Computed values

| compound | symmetry | system | theory | remark | result |
|---|---|---|---|---|---|
| hydrogen interstitial defect in a-In-Zn-O, In/Zn = 1/2 | - | 156-atom supercell, sample 2, EF at the CBM, referenced to ½H₂ | r2SCAN | a learned potential made the glass; not checked against measurements | energy of formation at the most favourable site (charge -1, only the hydride included at -1) 1.09 eV; E_form at the most stable site (OH beside 2 trapped e⁻, q = -1) 0.38 eV |
| surface reaction NiCl₂(ads) + H(ads) → NiCl(ads) + HCl(ads) on Al/Ni-terminated NiAl(110) | - | - | rev-vdW-DF2 | - | Ni–Cl distance in the transition state, breaking bond 3.39 Å; forming Cl-H bond distance at the TS 1.32 Å; imaginary frequency of the transition state (magnitude, rigid slab) 29 cm⁻¹; net Bader charge of the adsorbate at the transition state -0.93 e; zero-point energy contribution to the forward activation barrier 0.00 eV |
| gas-phase dissociation Mo(O)MeCl⁺ → MoMeCl + O⁺ | - | - | ωB97M-V//ωB97X-D3(BJ) | not checked against measurements | dissociation energy at 0 K 11.86 eV |
| cuprite Cu₂O | - | C-on-O substitution (CO) | r2SCAN | - | nearest-neighbour distance dNN of C (neighbour: Cu), charge -2 1.82 Å; C dopant offset from the lattice site at q = -2 0.02 Å |
| amorphous oxide of Ga and Zn in the atomic ratio 5:1 | - | Ga atom (bonded to 5 O; 3.45 Å from the defect) at interstitial H (charge -1; as a hydroxyl; nearest metals Ga at 2.6 Å, Zn at 2.7 Å, Ga at 3.1 Å, Ga at 3.2 Å and Ga at 3.3 Å) | LAK on r2SCAN geometries | such values missed their lab check; a learned potential made the glass; metals trap two of the electrons, and in HSE06 such forms are almost never as stable as charge +1; includes a lasting rearrangement of the glass | C_Q(⁷¹Ga) -12.1 MHz |
| clean Si(001)-(2×1) apart from the reaction site | - | reaction SnCl3* → SnCl2* + Cl* (decomposition of an adsorbed fragment; the group's Cl moves to a surface Si atom that is three or more bonds from its site, and its Sn atom bonds to a surface Si atom that is three or more bonds from its site) at the two atoms of one dimer (Si-SnCl3 and Si-Cl), 2.36 nm² slab cell | RPBE//r2SCAN+rVV10 | r2SCAN+rVV10 missed its lab check on barriers; a higher saddle may lie on the way; the saddle covers only a later part of the step; the surface rearranged as it relaxed | ΔE‡ (from the start of the path) 0.05 eV; Ea,rev -0.02 eV; max(Ej − Ei) over all states i and later states j of the reaction path 0.06 eV |
| reaction MoH2(cyclo[CCHCHCHCH])(Cp)* → MoH2(Cp)* + cyclo[CCHCHCHCH]* on Si-terminated Mo3Si(110) | - | - | rev-vdW-DF2 | this method puts whole depositions too far uphill | ΔEr (each adsorbed species calculated separately) -0.11 eV |
| Si dangling bond backed by two O and one Si near the SiO₂/Si(111) interface | - | 1.4 Å into the amorphous SiO2 from interface 1, total charge +1, reaction: Si-H + H on an anion → bare Si + H2 | HSE06 | one path at one site in one model; the reactants have a lower arrangement; this method missed its lab check | Ea,fwd 0.75 eV; energy of the final state relative to the initial state 0.20 eV |
| HfCp2Me2 adsorbed on dried amorphous SiO2, with strained, exposed Si and 1.4 free OH per nm² | - | coverage 0.69 per nm², reacted: split into HfC11H13 (on O) and CH3 (on Si), 1 Hf-C bond opened | r2SCAN+rVV10 | this method missed its lab check; one small patch, and a learned potential made the glass; the surface is metastable, as it has a lower form; other products may be lower | reactive adsorption energy from the gas (negative if exothermic) -4.17 eV |
| rutile SnO₂ | P4₂/mnm, #136 | Sc-on-Sn substitution (ScSn) | DD-RSH-CAM | a lower state may be missing; a further charge may be stable; this method missed its lab check | minimum stable charge q_min -1 e |
| the aqueous cleavage of the Si-Si bond of SiH3-SiH3 (a cluster model of silicon) by OH⁻ | - | 3 further explicit waters, etchant at 1 mol/L, associative path | PBE0-D3(BJ)/SMD//B3LYP-D4 | this method missed its lab check; the change with temperature is unreliable | common logarithm of the transition-state theory (TST) rate per bond per second in 1 molar etchant at 80 °C 3.5 |
| SiF₂(ads) → SiF(ads) + F(ads) on CoSi(100) with mixed Co/Si termination | - | - | r2SCAN+rVV10//rev-vdW-DF2 | not checked against measurements; the slab's lower magnetic state isn't used | ΔEr (each adsorbed species calculated separately) 0.45 eV |